Task: estimate the r2SCAN+rVV10 result for Tl4Te2Se5 (Cm).
Answer: Se 4p electron count per atom (filled states) 4.4 and barycentre of the filled part of the Se 4p band referenced to the valence band edge Ev -2.48 eV

Task: estimate the r2SCAN+rVV10 result for CeScSb (I4/mmm).
Answer: interband imaginary permittivity ε″ at 3 eV 12 and interband imaginary permittivity ε″ at 5 eV 7.5